Simulation summary

formula, functional, energy change from the start [eV]
"Si: silicon with 2 C and 2 O added, structure ea9b33", PBEsol, -0.02